Calculated properties

PtNi2Co3 [P4/mmm, no. 123] by DFT-r2SCAN → density of states N(E) averaged over approximately EF ± 0.2 eV 0.793 states/eV per atom, degree of spin polarisation around EF -62.05 %, maximum local spin moment 2.041 Bohr magnetons
Au2Cu3 [I4/mmm, no. 139] by optB88-vdW → density of states N(E) averaged over approximately EF ± 0.2 eV 0.291 states/eV per atom
V2Al [Cmcm], +2% biaxial strain in the (010) plane by vdW-DF-cx → density of states N(E) averaged over approximately EF ± 0.2 eV 0.961 states/eV per atom
CaRhAs [P-6m2] by DFT (LDA) → density of states N(E) averaged over approximately EF ± 0.2 eV 0.769 states/eV per atom, Fermi velocity averaged over the Fermi surface 4.470 10⁵ m/s
NiBiTe [Pmn21, no. 31] by DFT-HSE06 → density of states N(E) averaged over approximately EF ± 0.2 eV 0.436 states/eV per atom
VO2(R), +1.5% (110) biaxial strain by r2SCAN+SOC → density of states N(E) averaged over approximately EF ± 0.2 eV 0.483 states/eV per atom, maximum local spin moment 1.164 Bohr magnetons, largest absolute orbital contribution to an atom's magnetic moment 0.024 Bohr magnetons
Ti3C2N [P-3m1, no. 164], fixed Zr3C2N cell by optB86b-vdW → density of states N(E) averaged over approximately EF ± 0.2 eV 0.323 states/eV per atom
L12 ZnPt3 [Pm-3m, no. 221] by r2SCAN+SOC (remark: doubtful) → density of states N(E) averaged over approximately EF ± 0.2 eV 0.882 states/eV per atom
NbMo2 [Cmmm], on the lattice of WMo2 by LAK → density of states N(E) averaged over approximately EF ± 0.2 eV 0.469 states/eV per atom
Zr2C [P-3m1] by DFT-r2SCAN → density of states N(E) averaged over approximately EF ± 0.2 eV 0.606 states/eV per atom, free-carrier plasma energy averaged over all directions 3.398 eV, ab-plane unscreened plasma frequency 3.848 eV, unscreened plasma frequency along c 2.241 eV, bulk resistivity × MFP, directional mean 18.05 10⁻¹⁶ Ω m², ρ0λ within the basal plane 14.37 10⁻¹⁶ Ω m²
antiperovskite Mn4N, at 3 GPa by AM05 (remark: doubtful) → density of states N(E) averaged over approximately EF ± 0.2 eV 0.977 states/eV per atom, degree of spin polarisation around EF 59.29 %, maximum local spin moment 2.923 Bohr magnetons [expt.: Mn4N (perovskite type, Pm-3m) at ambient pressure: ordered moment 3.85 μB (for Mn, Mn(e) site, antiparallel to Mn(f))]
Zr2Ta2C3Si [Imm2, no. 44] by DFT-r2SCAN → density of states N(E) averaged over approximately EF ± 0.2 eV 0.268 states/eV per atom
SnZn3Te4 [P-43m, no. 215] by WC → density of states N(E) averaged over approximately EF ± 0.2 eV 0.194 states/eV per atom
Ti3FeRh2 [P4/mmm, no. 123], fixed Zr3FeRh2 cell by vdW-DF2 (remark: doubtful) → density of states N(E) averaged over approximately EF ± 0.2 eV 1.119 states/eV per atom, degree of spin polarisation around EF 10.72 %, maximum local spin moment 1.697 Bohr magnetons
Mo2Ga2C [P63/mmc, no. 194] by DFT-HSE06 → density of states N(E) averaged over approximately EF ± 0.2 eV 0.282 states/eV per atom
V5Cu [Cmmm, no. 65] by rev-vdW-DF2 → density of states N(E) averaged over approximately EF ± 0.2 eV 1.067 states/eV per atom
NbRuSi [P-6m2, no. 187] by WC → density of states N(E) averaged over approximately EF ± 0.2 eV 0.521 states/eV per atom, Fermi velocity averaged over the Fermi surface 5.403 10⁵ m/s
GeMo2SiSb2 [P-4m2, no. 115] by WC → density of states N(E) averaged over approximately EF ± 0.2 eV 0.749 states/eV per atom
LaZr3N4 [Pm-3m, no. 221] by DFT-PBEsol → density of states N(E) averaged over approximately EF ± 0.2 eV 0.337 states/eV per atom, Voigt–Reuss–Hill shear modulus 132.6 GPa, Young's modulus (Voigt–Reuss–Hill average) 331.6 GPa, C11 449.0 GPa, C12 107.1 GPa, C44 111.8 GPa
CdTe [P63/mmc, no. 194] by DFT-PBEsol → density of states N(E) averaged over approximately EF ± 0.2 eV 0.248 states/eV per atom, Fermi velocity averaged over the Fermi surface 4.763 10⁵ m/s
PtTe [R-3m, no. 166] by N12-SX → density of states N(E) averaged over approximately EF ± 0.2 eV 0.376 states/eV per atom, Fermi velocity averaged over the Fermi surface 9.539 10⁵ m/s
LiTiCu4 [F-43m], on the lattice of LiZrCu4 by DFT (LDA) → density of states N(E) averaged over approximately EF ± 0.2 eV 0.799 states/eV per atom
HfPtNiZn [F-43m, no. 216], +1% (111) biaxial strain by DFT-HSE06 → density of states N(E) averaged over approximately EF ± 0.2 eV 0.452 states/eV per atom, Fermi velocity averaged over the Fermi surface 6.487 10⁵ m/s, strain-induced change in total energy 2.765 meV/atom, direction-averaged in-plane stress σip (positive for tension) 2.740 GPa
BaPtGa [P63/mmc, no. 194] by DFT-r2SCAN (remark: doubtful) → density of states N(E) averaged over approximately EF ± 0.2 eV 0.679 states/eV per atom
Pt2NiIn [P4/mmm, no. 123] by WC → density of states N(E) averaged over approximately EF ± 0.2 eV 0.807 states/eV per atom, Fermi velocity averaged over the Fermi surface 3.174 10⁵ m/s, degree of spin polarisation around EF -33.55 %, maximum local spin moment 0.448 Bohr magnetons
WZnAl2 [I-4m2] by optPBE-vdW → density of states N(E) averaged over approximately EF ± 0.2 eV 0.147 states/eV per atom
InAl3N3Sb [Pm, no. 6] by DFT (LDA) → density of states N(E) averaged over approximately EF ± 0.2 eV 0.176 states/eV per atom
BaIrGeO6 [P312, no. 149] by DFT-PBEsol (remark: not the ground state) → density of states N(E) averaged over approximately EF ± 0.2 eV 0.638 states/eV per atom, degree of spin polarisation around EF 34.53 %, maximum local spin moment 0.715 Bohr magnetons
TaGeSi [C2/m, no. 12] by OFR2 → density of states N(E) averaged over approximately EF ± 0.2 eV 0.272 states/eV per atom
La2Ir2Ni [Immm, no. 71] by vdW-DF-cx → density of states N(E) averaged over approximately EF ± 0.2 eV 0.508 states/eV per atom
ZrTiCSe [R3m] by LDA (VWN) → density of states N(E) averaged over approximately EF ± 0.2 eV 0.177 states/eV per atom, Fermi velocity averaged over the Fermi surface 3.300 10⁵ m/s
Nb2N [R-3m, no. 166] by DFT-PBEsol → density of states N(E) averaged over approximately EF ± 0.2 eV 0.651 states/eV per atom, Fermi velocity averaged over the Fermi surface 4.413 10⁵ m/s, free-carrier plasma energy averaged over all directions 5.329 eV, ab-plane unscreened plasma frequency 5.300 eV, unscreened plasma frequency along c 5.387 eV, bulk resistivity × MFP, directional mean 8.742 10⁻¹⁶ Ω m²